{"formula": "C₇H₈O₂S₂", "sg": "P2₁/c", "xc": "r²SCAN+rVV10 shifted to the HSE06 gap", "long-wavelength refractive index": 1.85, "electronic contribution to the dielectric constant": 3.43, "RI at 589 nm": 1.91, "double refraction at long wavelengths": 0.131, "birefringence Δn at 589 nm": 0.172, "Abbe number": 20}
{"formula": "Cs₂UBr₆", "sg": "Fm3̄m", "xc": "HSE06", "calculated band-gap energy [eV]": 3.0}
{"formula": "sodalite-type Cd₄Al₆O₁₂Te", "xc": "r²SCAN", "calculated band-gap energy [eV]": 3.1}
{"formula": "V₆MoRu", "sg": "P4/mmm", "xc": "r²SCAN", "cell volume per atom [A^3/atom]": 13}
{"formula": "ZnIn₂SeS₃", "sg": "P2/m", "xc": "r²SCAN+rVV10", "hole mass along the b-axis [m_0]": 0.25, "hole effective mass perpendicular to the bc plane [m_0]": 1.7, "hole eff. mass (c direction) [m_0]": 6.1}
{"formula": "La₂Y₃Au₂", "sg": "C2/m", "xc": "r²SCAN", "shear modulus μ [GPa]": 21.0, "Young's modulus E [GPa]": 55.3, "Poisson's coefficient ν": 0.32, "mass per unit volume [g/cm³]": 7.47, "inverse volume compressibility [GPa]": 50.5, "universal elastic anisotropy index": 0.12}
{"formula": "MnSeS", "sg": "C2/m", "xc": "r²SCAN+rVV10", "saturation magnetisation μ_0M_s [T]": 0.58, "spin polarization at the Fermi level [%]": 96}
{"formula": "Tl₂SrTa₂O₇", "sg": "C2/m", "xc": "r²SCAN+rVV10", "cell volume per atom [A^3/atom]": 15}
{"formula": "Li₆Pt₂Cu", "sg": "R3̄m", "xc": "r²SCAN", "Im ε_inter at ħω = 0.5 eV": 33, "Im ε_inter at ħω = 0.75 eV": 13, "Im ε_inter at ħω = 1 eV": 9.3, "Im ε_inter at ħω = 1.25 eV": 14, "Im ε_inter at ħω = 1.5 eV": 9.9, "Im ε_inter at ħω = 2 eV": 7.1}
{"formula": "BaScIn₂", "sg": "P4/mmm", "xc": "r²SCAN", "hyperbolic bandwidth [eV]": 0.00, "average interband contribution to Im(ε) in the 800–2500 nm range": 17}
{"formula": "VPd₉Au₂", "sg": "P4/mmm", "xc": "r²SCAN", "ΔE_f [eV per atom]": -0.1}
{"formula": "RbSrAs", "sg": "P4/nmm", "xc": "r²SCAN+rVV10 shifted to the HSE06 gap", "calculated absorption edge offset above E_g [eV]": 0.57, "direct optical absorption onset E_onset at 10 μm⁻¹ [eV]": 2.50, "α_dir(589 nm) [per μm]": 0.98, "ideal PCE at 0.5 μm absorber thickness (direct transitions only) [%]": 13.8}